Computed values

Crystal; Space group; System; Method; Remark; Result
antiperovskite Fe3PdN; -; +2.4% isotropic strain within the (001) plane; BLYP; -; "electronic DOS in a window of about ±0.2 eV centered on the Fermi energy 0.850 states/eV per atom; spin polarisation of the electronic states near the Fermi level -75.65 %; maximum atom-resolved spin moment 2.564 μB; strain energy Es 11.35 meV/atom; average in-plane stress (tensile positive) 5.865 GPa"
NiAs-type molybdenum mononitride; P6_3/mmc; uniaxial strain ε = -0.5% along [0001]; DFT-LDA; -; "electronic DOS in a window of about ±0.2 eV centered on the Fermi energy 0.790 states/eV per atom; average Fermi velocity 3.695 10⁵ m/s"
Fe6GaBi; P-6m2; ferromagnetically ordered; PW91; -; "electronic DOS in a window of about ±0.2 eV centered on the Fermi energy 0.707 states/eV per atom; spin polarisation of the electronic states near the Fermi level -9.90 %; maximum atom-resolved spin moment 2.205 μB"
TiPd5; F-43m; at the lattice parameters of ZrPd5; rSCAN; -; electronic DOS in a window of about ±0.2 eV centered on the Fermi energy 0.776 states/eV per atom
TaPtSe2Te2; P2/m; -; DFT-LDA; -; electronic DOS in a window of about ±0.2 eV centered on the Fermi energy 0.600 states/eV per atom
ScHfIr4; F-43m; -; rev-vdW-DF2; -; electronic DOS in a window of about ±0.2 eV centered on the Fermi energy 0.696 states/eV per atom
AgCu2Sn; F-43m; at 8 GPa; GGA-PBEsol; -; "electronic DOS in a window of about ±0.2 eV centered on the Fermi energy 0.205 states/eV per atom; average Fermi velocity 12.86 10⁵ m/s"
Ag2CuSb; P3m1; at 2.5 gigapascals; r²SCAN; -; electronic DOS in a window of about ±0.2 eV centered on the Fermi energy 0.344 states/eV per atom
HfWGe2Si2; C2; -; RPBE; -; electronic DOS in a window of about ±0.2 eV centered on the Fermi energy 0.221 states/eV per atom
cadmium(II) oxide; P4/nmm; at the lattice parameters of SnO; r2SCAN+rVV10; -; electronic DOS in a window of about ±0.2 eV centered on the Fermi energy 0.575 states/eV per atom
Ag6AlSb; Pmm2; -; GGA-PBEsol; -; electronic DOS in a window of about ±0.2 eV centered on the Fermi energy 0.251 states/eV per atom
HfV; P-6m2; -; GGA-PBE; -; "electronic DOS in a window of about ±0.2 eV centered on the Fermi energy 1.389 states/eV per atom; average Fermi velocity 2.229 10⁵ m/s; spin polarisation of the electronic states near the Fermi level 53.29 %; maximum atom-resolved spin moment 1.099 μB"
Na6ZnGa2; C2/m; on the lattice of Na6ZnSn2; DFT-LDA; -; electronic DOS in a window of about ±0.2 eV centered on the Fermi energy 0.523 states/eV per atom
KNi2Se2; I4/mmm; +2.4% biaxial strain in the (001) plane, other dimensions held; GGA-PBEsol; -; "electronic DOS in a window of about ±0.2 eV centered on the Fermi energy 1.105 states/eV per atom; strain energy Es 7.363 meV/atom; average in-plane stress (tensile positive) 2.401 GPa"
Zr3CN2; Immm; -; LAK; -; electronic DOS in a window of about ±0.2 eV centered on the Fermi energy 0.274 states/eV per atom
PtTe; P6_3mc; -; r²SCAN; -; "electronic DOS in a window of about ±0.2 eV centered on the Fermi energy 0.741 states/eV per atom; average Fermi velocity 5.959 10⁵ m/s"
ReFeAs; P-62m; at 7.5 GPa; GGA-PBEsol; -; "electronic DOS in a window of about ±0.2 eV centered on the Fermi energy 0.713 states/eV per atom; spin polarisation of the electronic states near the Fermi level 21.86 %; maximum atom-resolved spin moment 0.299 μB"
LaNiAl; P-62m; at the lattice parameters of LaNiZn; GGA-PBEsol; -; electronic DOS in a window of about ±0.2 eV centered on the Fermi energy 0.833 states/eV per atom
ordered Al2Te0.5Se0.5P; Fmm2; at 3 gigapascals; GGA-PBEsol; -; electronic DOS in a window of about ±0.2 eV centered on the Fermi energy 0.328 states/eV per atom
CoAl3; P4/mmm; +1.2% uniaxial strain along [100]; RPBE; -; "electronic DOS in a window of about ±0.2 eV centered on the Fermi energy 0.480 states/eV per atom; average Fermi velocity 5.571 10⁵ m/s; strain energy Es 1.234 meV/atom; applied uniaxial stress (σ > 0 for tension) 1.942 GPa"
K2RuCl3Br3; R3m; +2% isotropic strain within the (0001) plane; GGA-PBE; -; "electronic DOS in a window of about ±0.2 eV centered on the Fermi energy 0.661 states/eV per atom; spin polarisation of the electronic states near the Fermi level -99.99 %; maximum atom-resolved spin moment 1.427 μB; strain energy Es 1.246 meV/atom; average in-plane stress (tensile positive) 0.371 GPa"
ordered PtGe0.5Si0.5; Pmc2_1; uniaxial strain ε = -0.8% along [100]; WC; -; electronic DOS in a window of about ±0.2 eV centered on the Fermi energy 0.235 states/eV per atom
CaZn2N2; P2/m; at the lattice parameters of SrZn2N2; r²SCAN; doubtful: the average over energy may be far from the value at the Fermi level itself, and can even change the other way; electronic DOS in a window of about ±0.2 eV centered on the Fermi energy 0.132 states/eV per atom
Ga2NP; P3m1; +2% biaxial strain in the (0001) plane, other dimensions held; GGA-PBE; -; "electronic DOS in a window of about ±0.2 eV centered on the Fermi energy 0.083 states/eV per atom; strain energy Es 9.058 meV/atom; average in-plane stress (tensile positive) 4.280 GPa"